Computed values

We ran GGA-PBEsol on a-Ru36Al54C10 (structure obtained by quenching the liquid) (remark: some light atoms bonded to each other; not fully relaxed; a learned potential made the glass) and found that its typical distance from each C atom to its closest C neighbor is 3.18 Å, its typical distance from C to its nearest Ru neighbor is 1.98 Å, its typical distance from C to its nearest Al neighbor is 2.12 Å, its typical distance from each Ru atom to its closest Ru neighbor is 2.83 Å, its typical distance from Ru to its nearest Al neighbor is 2.47 Å and its typical distance from each Al atom to its closest Al neighbor is 2.64 Å.